* amorphous indium gallium zinc oxide with an atomic ratio of In:Ga:Zn = 5:1:3, In atom (with a share of the trapped electrons; neighbours O at 2.10, 2.37 and 2.41 Å; nearest metal In at 3.01 Å; 1.69 Å from the defect) at an O vacancy (charge 0; the missing O was bonded to 3 In and 1 Zn; nearest metals In at 1.7 Å, In at 1.9 Å, Zn at 2.2 Å, In at 2.7 Å and In at 3.5 Å): r2SCAN ΔSCF (remark: not checked against measurements; a learned potential made the glass) core-level In 3d binding-energy shift (relative to its element's mean in the defect-free film) -0.04 eV
* SiBr$_{2}$CH$_{3}$(a) → SiBrCH$_{3}$(a) + Br(a) on the Mo(110) facet: harmonic transition-state theory on optB88-vdW//rev-vdW-DF2 (remark: the same calculation in rev-vdW-DF2 missed its lab check on barriers; a reactant or product has no intact minimum; further bonds break past the saddle) log10 of the forward rate constant in s⁻¹ (200 °C) 11.1, log10 of the forward rate constant in s⁻¹ (300 °C) 11.3, log10 of the forward rate constant in s⁻¹ (400 °C) 11.5
* amorphous indium gallium zinc oxide with an atomic ratio of In:Ga:Zn = 2:1:2, O atom (bonded to 3 In and 1 Zn; 3.47 Å from the defect) at an O vacancy holding one H (charge -1; as H on metal; the missing O was bonded to 1 In, 1 Ga and 2 Zn; nearest metals Ga at 1.5 Å, In at 1.9 Å, Zn at 2.2 Å, In at 3.0 Å and In at 3.6 Å): r²SCAN (remark: not checked against measurements; a learned potential made the glass; metals trap two of the electrons, and in HSE06 such forms are almost never as stable as charge +1; without the cell's charged background, about 0.2 eV higher per unit of positive charge; with the core hole its sign may differ) initial-state O 1s binding-energy shift (relative to its element's mean in the defect-free film) -0.20 eV, initial-state O 1s binding-energy shift (relative to the same atom without the defect) -0.05 eV
* Σ41 (443)[1-10] symmetric tilt grain boundary in bcc W: GGA-PBEsol (remark: the same calculation in r2SCAN missed its lab check) grain boundary energy 2.650 J/m²
* a-InGaZnO$_{4}$ (cooling rate 270 K/ps), Ga atom (bonded to 4 O; 3.88 Å from the defect) at interstitial H (charge -1; as a hydroxyl; nearest metals Zn at 2.4 Å, Zn at 2.4 Å, In at 2.5 Å, Ga at 2.6 Å and In at 2.6 Å): LAK on r2SCAN geometries (remark: such values missed their lab check; a learned potential made the glass; metals trap two of the electrons, and in HSE06 such forms are almost never as stable as charge +1) quadrupole coupling C_Q of ⁷¹Ga -22.6 MHz
* otherwise clean Si(001)-2×1 under +1.5% in-plane strain, reaction SiH2Cl* → SiH2* + Cl* (decomposition of an adsorbed fragment; the group's Cl moves to a surface Si atom that is three or more bonds from its site, and its Si atom bonds to a surface Si atom that is two bonds from its site) at the two atoms of one dimer (Si-SiH2Cl and Si-Cl), 2.44 nm² slab cell: HSE06-D3(BJ)//r2SCAN+rVV10 (remark: not checked against measurements; a bare dimer is flat rather than buckled in some state; on this stretched face a flat dimer may be lower) reaction energy (to the product, at the best site found) -0.83 eV
* TiSi (space group Pnma), free-standing 0.42 nm diameter [100] nanowire, 6 atoms per repeat, as Ti3Si3: r²SCAN (remark: this method missed its lab check on elements' work functions; partly reconstructed from the ideal cut; magnetic here, unlike the bulk, perhaps spuriously; counted from a Fermi level inside its gap) work function 4.23 eV
* β-Si$_{3}$N$_{4}$(0001) substrate with reactive-site densities of 6.0 NH$_{2}$/nm² and 6.0 NH/nm², reaction N-H* + Si2Cl6 → N-Si(SiCl3)Cl2* + HCl (first ligand exchange; SiCl3 = trichlorosilyl), 1.50 nm² slab cell: RPBE//r2SCAN+rVV10 (remark: not checked against measurements; other bonds change too) reaction energy (from the separated reactants to the separated products) 0.59 eV, reaction energy (from the separated reactants to the adsorbed products, before desorption) 0.25 eV, desorption energy of the gaseous product 0.34 eV
* F atom occupying a grain-boundary interstice in hcp Ru, asymmetric 70° boundary, (10 -6 -4 1)/(8 -6 -2 -9), site no. 26 of 79 in order of increasing energy from a machine-learning potential, 0.99 solutes per nm²: LAK + Landauer transport (remark: the same calculation in r2SCAN missed its lab check on pure metals' clean boundaries; it moved off that site as it relaxed) specific resistance added to the clean boundary's 0.098 fΩ m², specific resistance 0.864 fΩ m², mean electron reflection probability (incident from the (10 -6 -4 1) grain) 55.0 %, mean electron reflection probability (incident from the (8 -6 -2 -9) grain) 60.4 %, Landauer conductance per area 0.6682 ×10¹⁵ S/m²
* gaseous Se(NH2)2: PBE0-D3(BJ) dipole moment 2.66 D, HOMO energy -6.43 eV, calculated HOMO-LUMO gap 5.91 eV, zero-point energy 139.1 kJ/mol, standard entropy at 298 K 284 J/(mol K), harmonic wavenumber of the strongest infrared band 524 cm-1
* non-crystalline SiO$_{2}$ with 4.1 surface OH groups per square nanometer, tetrakis(dimethylamido)hafnium adsorbed on a full inhibitor layer of trimethoxy(phenyl)silane (bound by SiPh(OMe)3 + H* → SiC8H11O2* + CH4O; 2.1 per nm²), lateral cell area: 1.45 nm²: optB88-vdW//r2SCAN+rVV10 (remark: not checked against measurements; one patch of a glass that a learned potential made; the slab has a lower form) molecular adsorption energy (negative if bound) -1.14 eV
* amorphous indium gallium zinc oxide with an atomic ratio of In:Ga:Zn = 4:2:3, O atom (bonded to 2 In and 1 Ga; 3.28 Å from the defect) at an O vacancy holding one H (charge -1; as H on metal; the missing O was bonded to 3 In and 1 Zn; nearest metals In at 1.9 Å, In at 2.2 Å, In at 2.2 Å, In at 2.4 Å and Zn at 2.9 Å): LAK on r2SCAN geometries (remark: such values missed their lab check; a learned potential made the glass; it may ionize in a larger cell; metals trap two of the electrons, and in HSE06 such forms are almost never as stable as charge +1) quadrupole coupling C_Q of ¹⁷O 4.84 MHz
* SiO$_{2}$/Si(001) interface at a compressive biaxial strain of 1.5%, Si atom (bonded to 1 O at 1.66 Å and 3 Si at 2.34 to 2.38 Å; 0.8 Å into the Si from the interface) in a stack: HSE (remark: one small model of the interface) intrinsic-atomic-orbital (IAO) charge of Si (ground state) 0.59 e
* Sc-doped rutile TiO$_{2}$ with 2 Sc replacing Ti and 1 O vacancy per 8 formula units, lowest-energy arrangement considered, (101) film with in-plane lattice parameters fixed to those of RuO$_{2}$, SG P1, axes as in ideal rutile: LDA (remark: not checked against measurements; undoped rutile TiO2 comes out much too soft; includes local shifts around the defects) mean polar displacement of Ti along a 0.044 Å, mean polar displacement of Ti along b 0.042 Å, mean polar displacement of Ti along c 0.000 Å, ionic polarization from formal charges 6.1 μC/cm²
* a-InZnO (In:Zn = 1:3), Zn atom (bonded to 4 O; 3.89 Å from the defect) at an O vacancy holding two H (charge +2; as one H on metal and a hydroxyl; the missing O was bonded to 2 In and 2 Zn; nearest metals Zn at 1.8 Å, Zn at 2.3 Å, In at 2.5 Å, In at 2.6 Å and Zn at 2.8 Å): HSE06 on r2SCAN geometries (remark: such values missed their lab check; a learned potential made the glass) quadrupole coupling C_Q of ⁶⁷Zn 16.8 MHz
* hexagonal La2O3 (space group P-3m1), vacancy of La, net spin 1 μB at charge -2 and 0 μB at charge -3: HSE (remark: one charge is never the lowest (negative U); such values missed their lab check) effective phonon energy (charge -2, along the -2/-3 configuration coordinate) 22 meV, relaxation energy (charge -3, from the geometry of charge -2) 1.48 eV, Huang Rhys factor (charge -3, from the geometry of charge -2) 52, effective phonon energy (charge -3, along the -2/-3 configuration coordinate) 25 meV, emission width at 0 K (electron capture at charge -2) 0.56 eV
* gas-phase reaction [InEt]2 → 2 InEt: a collision-limit estimate on PBE0-D3(BJ) (remark: not checked against measurements) log10 of an upper bound on the high-pressure rate constant in s⁻¹ (200 °C) 12.8
* monoclinic HfO$_{2}$ (space group P2$_{1}$/c), complex formed by an Al substitutional on Hf and an interstitial F atom, charge -1, spin 1/2, about C1 symmetry, nucleus: O with 1 O at 2.07 Å and 3 Hf at 2.08 to 2.16 Å, 2.07 Å from the atom with the most spin: r2SCAN on HSE06 geometries (remark: this charge is never the stable one) quadrupole coupling eQVzz/h of ¹⁷O -3.97 MHz, net spin on the atom (in its Voronoi cell) 0.356 electrons
* bilayer of a-HfO$_{2}$ on top of a-In$_{3}$GaZn$_{2}$O$_{8}$, In atom (bonded to 7 O at 2.08 to 2.48 Å; 4.8 Å into the amorphous In3GaZn2O8 from the interface) in a stack: HSE06 ΔSCF (remark: atoms' shifts narrowly missed their lab check; one small model of the interface) core-level In 3d binding-energy shift (relative to the mean line inside the amorphous In3GaZn2O8) -0.39 eV
* the gas-phase ion-pair formation e⁻ + CH3CO → CH2=C=O⁺ + H⁻ + e⁻, parent molecule: acetyl radical: ωB97M-V//ωB97X-D3(BJ) (remark: not checked against measurements) thermochemical threshold energy at 0 K 10.54 eV
* anatase-phase TiO$_{2}$ with 1 Mg substituted for Ti and 1 O atom removed in a cell of 8 formula units, lowest in energy of the arrangements tried, relaxed to σ$_{ij}$ = 0, Cm space group: HSE06 on r2SCAN+rVV10 geometries (remark: not checked against measurements; the anatase cell is probably only metastable) calculated band gap 4.0 eV
* TaP (space group I4$_{1}$md), free-standing 0.43 nm thick (112) film, thickness: 4 atomic layers, surfaces: nonequivalent, top termination: Ta: r²SCAN relaxed interlayer spacing (layers 1 and 2 from the top, negative as they have swapped) -0.338 Å, relaxed interlayer spacing (layers 2 and 3 from the top) 1.871 Å, relaxed interlayer spacing (layers 3 and 4 from the top) 0.894 Å
* the gas-phase dissociative electron attachment e⁻ + ZrCp(OH)3 → Zr(OH)3⁻ + Cp: ωB97M-V//ωB97X-D3(BJ) (remark: not checked against measurements) thermochemical threshold energy at 0 K 3.73 eV
* cleavage of the Si–Si bond in the Si cluster model SiH(SiH$_{3}$)$_{2}$-SiH$_{3}$ by aqueous NH$_{2}$O⁻, 3 extra explicit H2O, [etchant] = 1 M, associative pathway: ωB97M-V/SMD//B3LYP-D4 (remark: this method missed its lab check) Gibbs energy of the reactant complex relative to the separated reactants (25 °C) 23.8 kJ/mol, Gibbs energy of the first transition state relative to the separated reactants (Si-O forms, 25 °C) 27.6 kJ/mol, Gibbs energy of the first intermediate relative to the separated reactants (adduct, 25 °C) 8.9 kJ/mol, Gibbs energy of the second intermediate relative to the separated reactants (with the bond broken and a new group on the center, 25 °C) 44.9 kJ/mol, Gibbs energy of the third transition state relative to the separated reactants (Si-O forms and H transfer, 25 °C) 65.2 kJ/mol, Gibbs energy of the product complex relative to the separated reactants (25 °C) -57.6 kJ/mol